ωB97M-V//ωB97X-D3(BJ) run on gaseous AlMe2(vinyl), name: dimethyl(vinyl)aluminium (remark: the ion is at best metastable) finished: Al-centred 3p character of the orbital holding the additional electron in the structurally relaxed anion = 53 %, Al-centred 3s character of the orbital holding the additional electron in the structurally relaxed anion = 14 %, C-centred 2p character of the orbital holding the additional electron in the structurally relaxed anion = 10 %, H-centred 1s character of the orbital holding the additional electron in the structurally relaxed anion = 6 %, added-electron orbital character not attributable to occupied free-atom shells (geometry-optimized anion) = 14 %, RMS radius of the excess-electron orbital in the relaxed anion = 2.6 Å
ωB97M-V//ωB97X-D3(BJ) run on gaseous AlH2(OSiMe3), name: dihydrido(trimethylsiloxo)aluminium finished: Al-centred 3p character of the orbital holding the additional electron in the structurally relaxed anion = 69 %, Al-centred 3s character of the orbital holding the additional electron in the structurally relaxed anion = 14 %, H-centred 1s character of the orbital holding the additional electron in the structurally relaxed anion = 8 %, added-electron orbital character not attributable to occupied free-atom shells (geometry-optimized anion) = 5 %, RMS radius of the excess-electron orbital in the relaxed anion = 2.2 Å
ωB97M-V//ωB97X-D3(BJ) run on gaseous AlMe(dmae), name: (2-dimethylaminoethoxo)(methyl)aluminium finished: Al-centred 3p character of the orbital holding the additional electron in the structurally relaxed anion = 41 %, Al-centred 3s character of the orbital holding the additional electron in the structurally relaxed anion = 33 %, C-centred 2p character of the orbital holding the additional electron in the structurally relaxed anion = 9 %, added-electron orbital character not attributable to occupied free-atom shells (geometry-optimized anion) = 7 %, RMS radius of the excess-electron orbital in the relaxed anion = 2.3 Å
ωB97M-V//ωB97X-D3(BJ) run on gaseous AlH(iBu), name: hydrido(isobutyl)aluminium finished: Al-centred 3p character of the orbital holding the additional electron in the structurally relaxed anion = 47 %, Al-centred 3s character of the orbital holding the additional electron in the structurally relaxed anion = 30 %, H-centred 1s character of the orbital holding the additional electron in the structurally relaxed anion = 9 %, C-centred 2p character of the orbital holding the additional electron in the structurally relaxed anion = 7 %, added-electron orbital character not attributable to occupied free-atom shells (geometry-optimized anion) = 5 %, RMS radius of the excess-electron orbital in the relaxed anion = 2.1 Å
ωB97M-V//ωB97X-D3(BJ) run on gaseous AlMeI2, name: diiodo(methyl)aluminium finished: Al-centred 3p character of the orbital holding the additional electron in the structurally relaxed anion = 35 %, Al-centred 3s character of the orbital holding the additional electron in the structurally relaxed anion = 28 %, I-centred 5p character of the orbital holding the additional electron in the structurally relaxed anion = 19 %, C-centred 2p character of the orbital holding the additional electron in the structurally relaxed anion = 5 %, added-electron orbital character not attributable to occupied free-atom shells (geometry-optimized anion) = 9 %, RMS radius of the excess-electron orbital in the relaxed anion = 2.3 Å
ωB97M-V//ωB97X-D3(BJ) run on gaseous AlH(CF3), name: hydrido(trifluoromethyl)aluminium finished: Al-centred 3p character of the orbital holding the additional electron in the structurally relaxed anion = 46 %, Al-centred 3s character of the orbital holding the additional electron in the structurally relaxed anion = 35 %, H-centred 1s character of the orbital holding the additional electron in the structurally relaxed anion = 9 %, added-electron orbital character not attributable to occupied free-atom shells (geometry-optimized anion) = 4 %, RMS radius of the excess-electron orbital in the relaxed anion = 1.9 Å
ωB97M-V//ωB97X-D3(BJ) run on gaseous AlMe2Cl, name: chlorodimethylaluminium (DMAC) finished: Al-centred 3p character of the orbital holding the additional electron in the structurally relaxed anion = 45 %, Al-centred 3s character of the orbital holding the additional electron in the structurally relaxed anion = 21 %, C-centred 2p character of the orbital holding the additional electron in the structurally relaxed anion = 6 %, H-centred 1s character of the orbital holding the additional electron in the structurally relaxed anion = 6 %, Cl-centred 3p character of the orbital holding the additional electron in the structurally relaxed anion = 5 %, added-electron orbital character not attributable to occupied free-atom shells (geometry-optimized anion) = 14 %
ωB97M-V//ωB97X-D3(BJ) run on gaseous AlMe(NEt2), name: (diethylamido)(methyl)aluminium finished: Al-centred 3p character of the orbital holding the additional electron in the structurally relaxed anion = 38 %, Al-centred 3s character of the orbital holding the additional electron in the structurally relaxed anion = 37 %, C-centred 2p character of the orbital holding the additional electron in the structurally relaxed anion = 9 %, added-electron orbital character not attributable to occupied free-atom shells (geometry-optimized anion) = 6 %, RMS radius of the excess-electron orbital in the relaxed anion = 2.1 Å
ωB97M-V//ωB97X-D3(BJ) run on gaseous Al(NEtMe)3, name: tris(ethylmethylamido)aluminium (remark: the ion is at best metastable) finished: Al-centred 3p character of the orbital holding the additional electron in the structurally relaxed anion = 51 %, Al-centred 3s character of the orbital holding the additional electron in the structurally relaxed anion = 20 %, N-centred 2p character of the orbital holding the additional electron in the structurally relaxed anion = 12 %, added-electron orbital character not attributable to occupied free-atom shells (geometry-optimized anion) = 7 %, RMS radius of the excess-electron orbital in the relaxed anion = 2.3 Å
ωB97M-V//ωB97X-D3(BJ) run on gaseous AlH(tBu), name: (tert-butyl)hydridoaluminium finished: Al-centred 3p character of the orbital holding the additional electron in the structurally relaxed anion = 50 %, Al-centred 3s character of the orbital holding the additional electron in the structurally relaxed anion = 27 %, C-centred 2p character of the orbital holding the additional electron in the structurally relaxed anion = 9 %, H-centred 1s character of the orbital holding the additional electron in the structurally relaxed anion = 8 %, added-electron orbital character not attributable to occupied free-atom shells (geometry-optimized anion) = 4 %, RMS radius of the excess-electron orbital in the relaxed anion = 2.2 Å
ωB97M-V//ωB97X-D3(BJ) run on gaseous AlH2(NEtMe2), name: (ethyldimethylamine)dihydridoaluminium finished: Al-centred 3p character of the orbital holding the additional electron in the structurally relaxed anion = 61 %, Al-centred 3s character of the orbital holding the additional electron in the structurally relaxed anion = 26 %, H-centred 1s character of the orbital holding the additional electron in the structurally relaxed anion = 10 %, RMS radius of the excess-electron orbital in the relaxed anion = 2.2 Å
ωB97M-V//ωB97X-D3(BJ) run on gaseous AlHPh, name: hydrido(phenyl)aluminium finished: Al-centred 3p character of the orbital holding the additional electron in the structurally relaxed anion = 49 %, Al-centred 3s character of the orbital holding the additional electron in the structurally relaxed anion = 32 %, H-centred 1s character of the orbital holding the additional electron in the structurally relaxed anion = 8 %, C-centred 2p character of the orbital holding the additional electron in the structurally relaxed anion = 5 %, added-electron orbital character not attributable to occupied free-atom shells (geometry-optimized anion) = 4 %, RMS radius of the excess-electron orbital in the relaxed anion = 2.0 Å
ωB97M-V//ωB97X-D3(BJ) run on gaseous AlMe(tBu), name: (tert-butyl)(methyl)aluminium finished: Al-centred 3p character of the orbital holding the additional electron in the structurally relaxed anion = 42 %, Al-centred 3s character of the orbital holding the additional electron in the structurally relaxed anion = 30 %, C-centred 2p character of the orbital holding the additional electron in the structurally relaxed anion = 12 %, H-centred 1s character of the orbital holding the additional electron in the structurally relaxed anion = 5 %, added-electron orbital character not attributable to occupied free-atom shells (geometry-optimized anion) = 7 %, RMS radius of the excess-electron orbital in the relaxed anion = 2.2 Å
ωB97M-V//ωB97X-D3(BJ) run on gaseous AlH(SMe), name: hydrido(methanethiolato)aluminium finished: Al-centred 3p character of the orbital holding the additional electron in the structurally relaxed anion = 41 %, Al-centred 3s character of the orbital holding the additional electron in the structurally relaxed anion = 35 %, S-centred 3p character of the orbital holding the additional electron in the structurally relaxed anion = 9 %, H-centred 1s character of the orbital holding the additional electron in the structurally relaxed anion = 9 %, added-electron orbital character not attributable to occupied free-atom shells (geometry-optimized anion) = 5 %, RMS radius of the excess-electron orbital in the relaxed anion = 2.1 Å
ωB97M-V//ωB97X-D3(BJ) run on gaseous AlH2(NHtBu), name: (tert-butylamido)dihydridoaluminium (remark: the ion is at best metastable) finished: Al-centred 3p character of the orbital holding the additional electron in the structurally relaxed anion = 63 %, Al-centred 3s character of the orbital holding the additional electron in the structurally relaxed anion = 12 %, N-centred 2p character of the orbital holding the additional electron in the structurally relaxed anion = 8 %, H-centred 1s character of the orbital holding the additional electron in the structurally relaxed anion = 6 %, added-electron orbital character not attributable to occupied free-atom shells (geometry-optimized anion) = 8 %, RMS radius of the excess-electron orbital in the relaxed anion = 2.4 Å
ωB97M-V//ωB97X-D3(BJ) run on gaseous AlMe3, name: trimethylaluminium (TMA) (remark: the ion is at best metastable) finished: Al-centred 3p character of the orbital holding the additional electron in the structurally relaxed anion = 49 %, Al-centred 3s character of the orbital holding the additional electron in the structurally relaxed anion = 14 %, H-centred 1s character of the orbital holding the additional electron in the structurally relaxed anion = 9 %, C-centred 2s character of the orbital holding the additional electron in the structurally relaxed anion = 4 %, added-electron orbital character not attributable to occupied free-atom shells (geometry-optimized anion) = 20 %, RMS radius of the excess-electron orbital in the relaxed anion = 2.7 Å
ωB97M-V//ωB97X-D3(BJ) run on gaseous AlMe2(CH2tBu), name: dimethyl(neopentyl)aluminium (remark: the ion is at best metastable) finished: Al-centred 3p character of the orbital holding the additional electron in the structurally relaxed anion = 50 %, Al-centred 3s character of the orbital holding the additional electron in the structurally relaxed anion = 14 %, H-centred 1s character of the orbital holding the additional electron in the structurally relaxed anion = 9 %, C-centred 2p character of the orbital holding the additional electron in the structurally relaxed anion = 6 %, C-centred 2s character of the orbital holding the additional electron in the structurally relaxed anion = 4 %, added-electron orbital character not attributable to occupied free-atom shells (geometry-optimized anion) = 16 %
ωB97M-V//ωB97X-D3(BJ) run on gaseous Al(tBu)Cl2, name: (tert-butyl)dichloroaluminium finished: Al-centred 3p character of the orbital holding the additional electron in the structurally relaxed anion = 42 %, Al-centred 3s character of the orbital holding the additional electron in the structurally relaxed anion = 26 %, Cl-centred 3p character of the orbital holding the additional electron in the structurally relaxed anion = 12 %, C-centred 2p character of the orbital holding the additional electron in the structurally relaxed anion = 8 %, added-electron orbital character not attributable to occupied free-atom shells (geometry-optimized anion) = 9 %, RMS radius of the excess-electron orbital in the relaxed anion = 2.1 Å
ωB97M-V//ωB97X-D3(BJ) run on gaseous AlMe(NMe2), name: (dimethylamido)(methyl)aluminium finished: Al-centred 3p character of the orbital holding the additional electron in the structurally relaxed anion = 37 %, Al-centred 3s character of the orbital holding the additional electron in the structurally relaxed anion = 37 %, C-centred 2p character of the orbital holding the additional electron in the structurally relaxed anion = 10 %, added-electron orbital character not attributable to occupied free-atom shells (geometry-optimized anion) = 7 %, RMS radius of the excess-electron orbital in the relaxed anion = 2.1 Å